When cristobalite SiO2 in P41212 is calculated with GGA-PBEsol, the relative energy vs. the P43212 polymorph is 0.00 meV atom⁻¹.